Task: estimate the r2SCAN+rVV10 result for BaAg2SeS in I4cm.
Answer: ρ_calc 5.73 g/cm3

Task: estimate the r²SCAN result for SrPt2SnSb in P4/nmm.
Answer: ρ_calc 10.3 g/cm3

Task: estimate the r2SCAN+rVV10 result for LaAs3S6 in P2_1/m.
Answer: ρ_calc 3.96 g/cm3

Task: estimate the r²SCAN result for Sr2Pt3CuGe4 in P-4m2.
Answer: ρ_calc 9.51 g/cm3

Task: estimate the r2SCAN+rVV10 result for Sr2InAs2 in Cmc2_1.
Answer: ρ_calc 4.81 g/cm3

Task: estimate the r²SCAN result for CuScGeSe3 in Cmcm.
Answer: ρ_calc 5.28 g/cm3

Q: What does r²SCAN give for Zn8In in I4/mmm (remark: elastically unstable)?
A: The ρ_calc is 7.53 g/cm3.

Task: estimate the r²SCAN result for Fe8As in I4/mmm (remark: elastically unstable).
Answer: ρ_calc 7.91 g/cm3

Task: estimate the r²SCAN result for Hf4C2Se in R-3m.
Answer: ρ_calc 12 g/cm3

Q: What does r²SCAN give for Ti2Fe in I4/mmm?
A: The ρ_calc is 5.81 g/cm3.

Q: What does r²SCAN give for CrMnAl in I4mm (remark: elastically unstable)?
A: The ρ_calc is 5.28 g/cm3.

Task: estimate the r2SCAN+rVV10 result for C2H6AlF4N5 in Fdd2.
Answer: ρ_calc 2.05 g/cm3

Q: What does r²SCAN give for Ba2Pt4ZnIn3 in P-4m2?
A: The ρ_calc is 10.2 g/cm3.

Q: What does r²SCAN give for NaZnZr2F11 in C2/m?
A: The ρ_calc is 3.74 g/cm3.

Q: What does r²SCAN give for BiCuIrO5 in Cc?
A: The ρ_calc is 8.61 g/cm3.

Q: What does r²SCAN give for Ba2PdGa7 in P-4m2?
A: The ρ_calc is 6.54 g/cm3.

Q: What does r²SCAN give for Nb2Au2Al in Cmmm?
A: The ρ_calc is 11.8 g/cm3.

Q: What does r²SCAN give for orthorhombic Cu4SnS4?
A: The ρ_calc is 5.06 g/cm3.
In the lab, Cu4SnS4 (Pnma) shows a density of 4.86 g/cm³.

Task: estimate the r²SCAN result for Ta5VW4 in P4/mmm.
Answer: ρ_calc 16.8 g/cm3

Task: estimate the r²SCAN result for SrLaAlS4 in P2_1/m (remark: elastically unstable).
Answer: ρ_calc 3.66 g/cm3

Task: estimate the r²SCAN result for CeSn3 in Pm-3m.
Answer: ρ_calc 7.75 g/cm3

Q: What does r2SCAN+rVV10 give for HgS in P6_3/m?
A: The ρ_calc is 6.29 g/cm3.
Experiment gives HgS (phase not stated) a density of 8 g/cm³.

Task: estimate the r²SCAN result for SrRuO3 in R-3c.
Answer: ρ_calc 6.48 g/cm3
Measurements on SrRuO3 (orthorhombic, Pnma) find a density of 6.484 g/cm³.

Task: estimate the r²SCAN result for AgInMoO5 in C2/c.
Answer: ρ_calc 5.55 g/cm3